{"compound": "FeRhCoSi", "space_group": "F4̄3m, #216", "system": "-1% axial strain in the [001] direction", "method": "rev-vdW-DF2", "magnetic moment per atom [μB per atom]": 1.17}
{"compound": "α-Sr2VO4", "space_group": "I4/mmm", "system": "+0.8% biaxial strain in the (100) plane", "method": "r2SCAN", "magnetic moment per atom [μB per atom]": 0.14}
{"compound": "corundum-type divanadium trioxide", "space_group": "R3̄c, #167", "method": "HSEsol", "magnetic moment per atom [μB per atom]": 0.80}
{"compound": "RuAg₃", "space_group": "P6̄m2, #187", "system": "using the RuRh₃ cell parameters", "method": "BEEF-vdW", "remark": "doubtful", "magnetic moment per atom [μB per atom]": 0.19}
{"compound": "η-trimanganese dinitride", "method": "r²SCAN+rVV10", "magnetic moment per atom [μB per atom]": 0.00}
{"compound": "Mn₃Sn₂Al", "space_group": "Cmmm, #65", "method": "PBEsol+SOC", "remark": "not the ground state", "magnetic moment per atom [μB per atom]": 1.56}
{"compound": "CrCdGaF₆", "space_group": "P312, #149", "method": "LDA", "remark": "doubtful: it relaxed to a cell whose proportions differ from the given one's by over 8%", "magnetic moment per atom [μB per atom]": 0.33}
{"compound": "Ba₄ZnCuO₆", "space_group": "C2/m, #12", "method": "AM05", "magnetic moment per atom [μB per atom]": 0.08}